First-principles data

ScTi2Ru3 (P4/mmm), Ni substituting for Ru (next to 6 Ru and 8 Ti), 1 in 12
functional: DFT (r2SCAN)
N(E) within ~0.4 eV of EF: 0.341 states/eV per atom

Ir1 Mg3 Pt2 Y3 (P31m, #157), neutral Pt-on-Mg antisite, 27 atoms/cell
functional: r²SCAN+SOC
N(E) within ~0.4 eV of EF: 0.584 states/eV per atom

1T-palladium ditelluride
functional: hybrid DFT (HSE06)
N(E) within ~0.4 eV of EF: 0.393 states/eV per atom

LaAgZn2 (Fm-3m), Al substituting for Zn, 1 in 16
functional: DFT (PBEsol)
N(E) within ~0.4 eV of EF: 0.431 states/eV per atom

O8 W3 (P2/c, #13), Nb dopant on a W site (site 1 of 2), 1 of 12 replaced
functional: r²SCAN+D3(BJ)-ATM
N(E) within ~0.4 eV of EF: 0.390 states/eV per atom

AuCuSn2 (P3m1)
functional: optB88-vdW
N(E) within ~0.4 eV of EF: 0.347 states/eV per atom

Y3O (R-3c), P substituting for O, 1 in 8
functional: DFT (LDA)
N(E) within ~0.4 eV of EF: 1.131 states/eV per atom

molybdenum diarsenide (MoAs2) (C2/m, #12), Ca dopant on a Mo site, 16.7% Ca substitution
functional: DFT (PBEsol)
N(E) within ~0.4 eV of EF: 0.358 states/eV per atom